Crystal	Theory	Oxygen coverage [ML]
oxygen on V(110), after 200 L of O2 at 400 K	kinetic Monte Carlo on BEEF-vdW (VASP)	1
oxygen on Pt_ML/Ru(0001) exposed to 30 L O2 at 200 K	kinetic Monte Carlo on the mean of r²SCAN and BEEF-vdW	0.00